DFT results

We ran r2SCAN on HSE06 geometries on the v_N-Si_B complex in h-BN in P6_3/mmc (at the measured lattice, charge -1, spin 1/2, about C2 symmetry, nucleus: B with 3 N at 1.40 to 1.44 Å, 4.13 Å from the atom with the most spin, mean of 2 alike) (remark: in a test radical the isotropic part was over 25% off the all-electron value) and found that its a_iso(¹¹B) is 4.05 MHz and its b(¹¹B) (A∥ = a + 2b) is 1.04 MHz.